First-principles data

Compound & Space group & System & Functional & Computed VBM–CBM gap [eV] \\
\hline
Rb3O4F & I4/mmm & (100) surface, 10.1 Å film & HSEsol & 0.00 \\